Within AM05, AlCuO$_{8}$W$_{2}$ [P$\bar{3}$m1, no. 164] is found to have an effective mass of electrons of 2.12 m₀.
Bi$_{3}$Ga$_{4}$InP$_{2}$ [Imm2, no. 44] was studied in DFT-PBEsol, where its cell volume per atom equals 27.3 Å³ per atom.
Ta2Ag3 [I4/mmm] was studied in BLYP, where its mean density of states in a window of roughly ±0.2 eV centred on E$_{F}$ equals 0.803 states/eV per atom.
Within DFT-PBEsol, AlMn$_{5}$Si$_{4}$ [P4/mmm, no. 123] (remark: doubtful: it relaxed to a cell whose proportions differ from the given one's by over 8%) is found to have a formation energy of -0.42 eV atom⁻¹.
Within DD-r2SCANH, C$_{14}$H$_{8}$Se$_{2}$ [P2$_{1}$/c, no. 14] (pressurized to 1.5 GPa) is found to have a theoretical bandgap of 4.01 eV.
Within SevenNet-0 (machine-learned potential), Cu$_{2}$In$_{2}$Pd$_{3}$ [R$\bar{3}$m, no. 166] (under biaxial strain of +0.5% in the (0001) plane) is found to have an E(ε) − E(0) of 0.574 meV/atom and an average in-plane stress (σ$_{xx}$ + σ$_{yy}$)/2 (tensile > 0) of 1.113 GPa.
3R-CCl$_{2}$Lu$_{2}$ (+1% strain applied along the [1$\bar{1}$00] axis) was studied in TASK (remark: doubtful), where its effective mass of electrons equals 0.52 m₀.
Cu2AuTe6 [P-31m] was studied in DFT-PBEsol, where its mean density of states in a window of roughly ±0.2 eV centred on E$_{F}$ equals 0.489 states/eV per atom, its isotropic shear modulus μ (Hill approximation) equals 32.41 GPa, its Hill-averaged Young's modulus equals 85.26 GPa, its C$_{11}$ equals 121.7 GPa, its C$_{12}$ equals 49.27 GPa and its C$_{13}$ equals 60.15 GPa.
MnAgGa2 [P4/mmm] was studied in MS-B86bl (remark: doubtful: it includes the strain energy of another functional's geometry), where its formation energy equals -0.09 eV atom⁻¹.
Hf2Ti2Al3 [P6/mmm] was studied in LAK, where its mean density of states in a window of roughly ±0.2 eV centred on E$_{F}$ equals 0.404 states/eV per atom.
Within PBEsol+D3(BJ), Bi$_{5}$Cu$_{4}$U$_{2}$ [I4/mmm, no. 139] (remark: not the ground state) is found to have a mean density of states in a window of roughly ±0.4 eV centred on E$_{F}$ of 1.323 states/eV per atom, a degree of spin polarisation around E$_{F}$ of 68.91 % and a highest spin magnetic moment among all atomic sites of 1.977 μ_B.
Within hybrid DFT (HSE06), cubic B$_{12}$Sc (pressurized to 4.5 GPa) is found to have a theoretical bandgap of 0.00 eV. Experiment gives B12Sc (phase not stated) at ambient pressure a band gap of 0 eV (a metal, no gap).
Within DFT (r2SCAN), PbHg4S5 [I4/mmm] is found to have a cell volume per atom of 22.2 Å³ per atom.
CGe$_{6}$Pb$_{3}$ [R3m, no. 160] was studied in DFT-PBEsol, where its mean density of states in a window of roughly ±0.2 eV centred on E$_{F}$ equals 0.413 states/eV per atom.
Within AM05, Y3Sc3RhPbSi [P-6] (remark: doubtful: the average over energy may be far from the value at the Fermi level itself, and can even change the other way) is found to have a mean density of states in a window of roughly ±0.2 eV centred on E$_{F}$ of 1.062 states/eV per atom.
Within DFT-PBEsol, Pb$_{4}$Se$_{5}$TeZn$_{2}$ [P$\bar{3}$m1, no. 164] is found to have a formation energy of -0.43 eV atom⁻¹.